Ba8IrPd3 in C222; r2SCAN meta-GGA; mean net atomic charge of Ba from Bader analysis 0.87 e; mean net atomic charge of Ir from Bader analysis -1.93 e; mean net atomic charge of Pd from Bader analysis -1.59 e
orthorhombic CaInAl in Pnma, No. 62; r2SCAN meta-GGA; mean net atomic charge of Ca from Bader analysis 1.34 e; mean net atomic charge of In from Bader analysis -1.40 e; mean net atomic charge of Al from Bader analysis 0.06 e
monoclinic Rb5AtCl4 in C2/m, No. 12; r²SCAN+rVV10; mean net atomic charge of Rb from Bader analysis 0.84 e; mean net atomic charge of At from Bader analysis -0.77 e; mean net atomic charge of Cl from Bader analysis -0.86 e
Mg2CuIn3 in Cmcm; r2SCAN meta-GGA; mean net atomic charge of Mg from Bader analysis 1.52 e; mean net atomic charge of Cu from Bader analysis -0.88 e; mean net atomic charge of In from Bader analysis -0.72 e
orthorhombic Sc2AuSi in Amm2, No. 38; r2SCAN meta-GGA; mean net atomic charge of Sc from Bader analysis 1.63 e; mean net atomic charge of Au from Bader analysis -1.91 e; mean net atomic charge of Si from Bader analysis -1.35 e
tetragonal ordered YZn2Ga0.5Al1.5 in P-4m2, No. 115; r2SCAN meta-GGA; mean net atomic charge of Y from Bader analysis 1.62 e; mean net atomic charge of Zn from Bader analysis -1.29 e; mean net atomic charge of Ga from Bader analysis -0.49 e; mean net atomic charge of Al from Bader analysis 0.80 e
orthorhombic La4Pt2Bi in Cmcm, No. 63; r2SCAN meta-GGA; mean net atomic charge of La from Bader analysis 1.38 e; mean net atomic charge of Pt from Bader analysis -1.92 e; mean net atomic charge of Bi from Bader analysis -1.67 e
triclinic TaMo4S10 in P1, No. 1; r²SCAN+rVV10; mean net atomic charge of Ta from Bader analysis 1.87 e; mean net atomic charge of Mo from Bader analysis 1.31 e; mean net atomic charge of S from Bader analysis -0.71 e
orthorhombic Ba2InSbTe5 in Pnma, No. 62; r²SCAN+rVV10; mean net atomic charge of Ba from Bader analysis 1.41 e; mean net atomic charge of In from Bader analysis 0.78 e; mean net atomic charge of Sb from Bader analysis 0.65 e; mean net atomic charge of Te from Bader analysis -0.85 e
monoclinic Zr2CoRhSb2 in Pm, No. 6; r2SCAN meta-GGA; mean net atomic charge of Zr from Bader analysis 1.59 e; mean net atomic charge of Co from Bader analysis -0.90 e; mean net atomic charge of Rh from Bader analysis -1.32 e; mean net atomic charge of Sb from Bader analysis -0.48 e
BaCaPt10 in Pmmm; r2SCAN meta-GGA; mean net atomic charge of Ba from Bader analysis 1.36 e; mean net atomic charge of Ca from Bader analysis 1.51 e; mean net atomic charge of Pt from Bader analysis -0.29 e
tetragonal YMo2Ge2C in P4/mmm, No. 123; r2SCAN meta-GGA; mean net atomic charge of Y from Bader analysis 1.77 e; mean net atomic charge of Mo from Bader analysis 0.67 e; mean net atomic charge of Ge from Bader analysis -0.78 e; mean net atomic charge of C from Bader analysis -1.56 e